Crystal	Case	Theory	Remark	Lattice thermal conductivity at 200 K [W/(m K)]	Lattice thermal conductivity at 400 K [W/(m K)]	Lattice thermal conductivity at 600 K [W/(m K)]
corundum-type Ga<sub>2</sub>O<sub>3</sub>	magnesium interstitial, charge +2, no free-carrier scattering, 1e20 defects/cm³, averaged over directions	r2SCAN + T-matrix and Boltzmann transport	this method missed its lab check on dopants that give free carriers; the defect's scattering is probably a little low	20.8	10.2	6.90